Computed values

compound; case; theory; remark; ⁴⁷Ti QCC [MHz]
rutile titanium dioxide; nickel on the titanium site, charge +2, spin 1, about Cs symmetry, nucleus: Ti with 6 O at 1.81 to 2.20 Å, 2.2 Å from the atom with the most spin; r2SCAN on HSE06 geometries; "not checked against measurements; a lower, rearranged state exists; the ground state is unsure; the sign means little, as η is near 1"; -27.3